compound	symmetry	case	method	remark	εs
ordered CaS0.25Se0.75	Cmmm, No. 65	(001) in-plane biaxial strain of -1.2%	DFT (PBEsol)	-	11.8
beryllium zinc telluride BeZn3Te4	P-43m, No. 215	-	r2SCAN+D3(BJ)-ATM	-	9.8
ordered Cs0.5Rb0.5AsF4	C2, No. 5	-	DFT (PBEsol)	-	6.7
In3ZnAsTe4	P1, No. 1	at the lattice parameters of ZnIn3AsSe4	DFT (r2SCAN)	-	12.5
Zn2PBr	I-42d, No. 122	-	r2SCAN+D3(BJ)-ATM	-	12.1
ordered In0.75Al0.25P	I-42m, No. 121	(100) in-plane biaxial strain of -1.6%	DFT (PBEsol)	doubtful	12.8
YAcNa2TeS3	Pm, No. 6	-	DFT (PBEsol)	-	14.3
AcSr2NaTe2Se2	P2/m, No. 10	-	DFT (PBEsol)	doubtful	14.7
Ga2ZnSe3Te	P1, No. 1	-	DFT (r2SCAN)	-	10.4
rubidium potassium lanthanum chloride RbK2LaCl6	R3, No. 146	+3% [0001] uniaxial strain	DFT (PBEsol)	-	5.5
In2GaB2N5	Cm, No. 8	-	DFT (PBEsol)	doubtful	22.6
potassium sodium lanthanum iodide KNa2LaI6	R3, No. 146	-	DFT (r2SCAN)	-	6.5
ordered Cs0.5K1.5S0.5Se0.5	R3m, No. 160	-	DFT (r2SCAN)	-	6.2
Al4CO4 (aluminum tetraoxycarbide)	Cmc21, No. 36	(001) in-plane biaxial strain of -0.5%	DFT (r2SCAN)	-	5.9
LiScC	F-43m	+1% uniaxial strain along [111]	DFT (PBEsol)	doubtful	18.7
magnesium cadmium zinc sulfide Mg4CdZnS6	P2/m, No. 10	-	DFT (PBEsol)	-	24.7
Ga2Se2Te	I41md, No. 109	-	DFT (r2SCAN)	-	8.8
ordered In0.25Al0.75Sb	I-42m, No. 121	-	DFT (r2SCAN)	-	12.7
AuNCO	R-3	at 4 GPa	DFT (PBEsol)	-	7.9
Ba2CN2BrI	Cm, No. 8	-	DFT (r2SCAN)	-	8.5
strontium calcium oxide SrCa5O6	C2/m, No. 12	-	DFT (PBEsol)	-	17.4
NaRhS2	P-3m1	-	r2SCAN+D3(BJ)-ATM	-	11.8
ordered Cd0.25Zn0.75S	R3m, No. 160	P = 1.5 GPa	DFT (PBEsol)	-	9.0
TiCdLiNaO4	I-4, No. 82	(001)-plane biaxial strain: +3%, cell clamped out of plane	DFT (PBEsol)	-	9.2